DFT results

Within PBE0-D3(BJ)//ωB97X-D3(BJ), the gas-phase dissociative ionization e⁻ + AuCl(CNMe) → AuCl⁺ + CNMe + 2 e⁻ (CNMe: methyl isocyanide) (remark: not checked against measurements) is found to have a thermochemical threshold energy at 0 K of 13.21 eV.
the gas-phase dissociative electron attachment e⁻ + Ni(CO)3(PMe3) → Ni(CO)3⁻ + PMe3 was studied in B2GP-PLYP-D3(BJ)//ωB97X-D3(BJ) (remark: not checked against measurements; the double hybrid and the other functionals disagree; spin-contaminated), where its thermochemical threshold energy at 0 K equals 1.15 eV.
the gas-phase dissociative ionization e⁻ + Si(NHSiMe3) → Si + NHSiMe3⁺ (rearranged) + 2 e⁻ was studied in PBE0-D3(BJ)//ωB97X-D3(BJ) (remark: not checked against measurements), where its thermochemical threshold energy at 0 K equals 10.18 eV.
Within r2SCAN-D4//ωB97X-D3(BJ), the gas-phase ion-pair formation e⁻ + Al(vinyl)Cl → AlCl⁻ + C2H3⁺ + e⁻ (remark: not checked against measurements) is found to have a thermochemical threshold energy at 0 K of 10.35 eV.